First-principles data

O occupying an interstitial site at an asymmetric Σ = 75 grain boundary (52.2°, boundary planes (3 -4 0) and (2 -11 10)) in CsCl-type NiAl, site ranked 45 of 141 from the most stable by a learned potential, 0.81 solute atoms per nm² by DFT (r2SCAN) (remark: not checked against measurements; counted from an added atom in the bulk, though it's lower there on a host's site) -> segregation energy from an interstitial site in bulk NiAl (negative if bound) -1.04 eV